Compound & Symmetry & System & Method & Remark & Result \\
\hline
trigonal Zn₂SSe & P3m1 & Al(Zn) (site 1 of 6), 4.17% Al substitution & PBE & - & theoretical widest gap near the Fermi level 1.290 eV; theoretical gap between filled and empty levels 0.000 eV \\
AlIn5PNAs3Sb & P1 & - & rSCAN & doubtful: it includes the strain energy of another functional's geometry & energy of mixing from AlIn5P2As3Sb and AlIn5N2As3Sb in the P1 structure 7.814 meV/atom \\
trigonal Al₃P₂As & P3m1 & Se(P) (site 4 of 4), sublattice concentration 1/16 & PBE+D3(BJ) & - & substitution energy 0.7 eV \\
monoclinic YCI & C2/m & - & PBE+D3(BJ) & - & density of states within about 0.4 eV of the Fermi level 0.253 states/eV per atom \\